Simulation summary

Sn2SSe, sheet by DFT (PBE) → EA 3.29 eV
In3GaSe3S, 2D slab, isotropic in-plane strain of -0.75% by r2SCAN meta-GGA (remark: doubtful) → EA 4.28 eV